First-principles data

Formula  Symmetry  Case  Theory  Remark  Result  measured
ordered AlSb0.5As0.25P0.25  P-42m  -  PET-OMat-S+D3(BJ) (machine-learned potential)  -  volume 25 Å³/atom  -
6R-PbI2  -  2D slab, N = 2 layers  DFT-LDA  -  hole mass (harmonic mean over directions) 1.662 m_e  -
CsCl-type CsBr (1 1 0) surface  -  slab thickness = 15.0 Å  HSE06@PBE  -  ionization potential 6.0 eV  CsBr (Pm-3m): ionisation energy 7.29 eV (photoelectric threshold)
LiBr  -  (001)-oriented film, ca. 14 Å thick, outermost lithium exchanged for silver  HSE06@PBE  -  calculated band gap 2.4 eV  -
CsRbPdHgI6  I-4m2  -  hybrid DFT (HSE06)  doubtful: it includes the strain energy of another functional's geometry  energy of mixing from Cs2PdHgI6 and Rb2PdHgI6 in the I4/mmm structure 0.288 meV/atom  -
InGaAl2N4  P-42m  Hg substituting for Al, 1 in 8  DFT (r2SCAN)  -  calculated widest gap near the Fermi level 1.319 eV; calculated gap between filled and empty levels 0.000 eV  -
WMo2Pt6  C2/m  W_Mo^{×} defect, relative to the pure elements, supercell of 27 atoms  MACE-MPA-0 (machine-learned potential)  -  formation energy 0.0 eV  -
ordered H2Mg0.5Cd0.5O2  C2/m  2D slab, 1L nanosheet  r²SCAN+D4  -  electron effective mass 0.55 m_e  -
HfTiB2  Pmn21  (100) surface, 7.8 Å film  DFT (PBEsol)  -  surface energy 3.2 J/m2  -
C5Si  P3m1  Vac_C^{×} defect (site 2 of 5), biaxial ε_∥ = +0.75% in (0001) ({111} in cubic indices), 54 atoms/cell  HSE06@PBE  -  calculated widest gap near the Fermi level 1.058 eV; calculated gap between filled and empty levels 1.058 eV  -
B6P5N  P31m  -  r²SCAN+D4  -  hole mass (harmonic mean over directions) 0.366 m_e; highest zone-centre vibration of the computed cell 877.3 cm⁻¹; energy of mixing from BN and BP in the P63mc structure 187.5 meV/atom  -
CdZnSnO4  Imma  -  HSE06@PBE  -  calculated widest gap near the Fermi level 2.090 eV; calculated gap between filled and empty levels 2.090 eV  -
HfZrTiN3  P3m1  Vac_Ti^{×} defect, relative to the pure elements, supercell of 24 atoms  DFT (r2SCAN)  -  formation energy 2.9 eV  -
HfSiO4  I-4m2  Si_Hf^{×} defect, 24-atom supercell, +1% in-plane biaxial strain, (001)-oriented in the ordered crystal's frame, pure-element reservoirs  DFT-LDA  doubtful: it includes the strain energy of another functional's geometry  formation energy 3.3 eV  -
MoCoSi (1 0 0) surface  Pnma  slab thickness = 12.1 Å  MACE-MPA-0 (machine-learned potential)  -  surface energy 3.2 J/m2  -
Sr2LaTaAs4 (1 0 0) surface  C2/m  slab thickness = 21.4 Å  PET-OMat-S (machine-learned potential)  -  surface energy 0.9 J/m2  -